First-principles data

Calculations on the band of the antisymmetric N-C stretch of CH3 bonded to N (mixed with the rock of CH3 bonded to N; the lower in wavenumber of 2 such; one mode per cell) at the reacting site after the step O-H* + HfCp(NMe2)3 → O-Hf(NMe2)3* + CpH on hydroxylated (101) face of α-cristobalite SiO2 with 4.9 OH nm⁻² present as single silanols (1.6 nm² supercell) with r²SCAN+rVV10 (remark: such values missed their lab check in r2SCAN+rVV10; the product may have lower forms) yield a harmonic wavenumber of 1124 cm-1.